According to DFT (LDA), Co₄NiGe (space group P6̄m2, hexagonal) (pressurized to 5 GPa) has a net magnetization of 0.8 μB per atom.